When HgHf(BO3)2 (R-3) is calculated with r2SCANh, the calculated Eg^dir is 4.55 eV, the theoretical density is 7.39 g cm⁻³ and the E_hull (compound itself excluded from the hull) is 19 meV atom⁻¹.
When KAs2Te (P2_1/m) is calculated with HSE06, the calculated Eg^dir is 1.58 eV and the calculated band gap in the presence of spin-orbit coupling is 1.39 eV.
We ran HSE06 on Cd2AuScTe4 (R-3m) and found that its calculated Eg^dir is 1.85 eV.
We ran r2SCAN+rVV10 on CsMn2PO (Cmcm) and found that its calculated Eg^dir is 1.52 eV.
We ran PBE on NaVMoCl6 (P312) and found that its calculated Eg^dir is 0.74 eV.
We ran HSE06 on Sr5SnBr6 (C2/m) and found that its calculated Eg^dir is 1.47 eV.
When Tl2PbMo2O8 (R-3m) is calculated with HSE06, the calculated Eg^dir is 4.37 eV.
When orthorhombic Cs2SO4 is calculated with r2SCAN0, the calculated Eg^dir is 8.28 eV, the theoretical density is 4.28 g cm⁻³ and the E_hull (compound itself excluded from the hull) is -219 meV atom⁻¹. As measured, Cs2SO4 (Pnma) has a density of 4.243 g/cm³ (298 K).
We ran HSE06 on Cs2BeTe2 (Ibam) and found that its calculated Eg^dir is 3.32 eV.
We ran HSE06 on Li2Ge2Se5 (Cmc2_1) and found that its calculated Eg^dir is 2.74 eV.
When K3Cu3P2 (R-3m) is calculated with HSE06, the calculated Eg^dir is 2.09 eV.
When SrTa2F12 (P2/m) is calculated with HSE06, the calculated Eg^dir is 8.09 eV.